{"formula": "CH3O adsorbed on the Ru(10-15) surface with 1.8 preadsorbed EtCp ligands per nm²", "case": "in-plane cell area 1.69 nm²", "xc": "rev-vdW-DF2", "remark": "this method missed its lab check on clean surfaces; the clean surface's cell may differ in width", "change in adsorption energy from the clean surface (positive if weaker) [eV]": 0.09}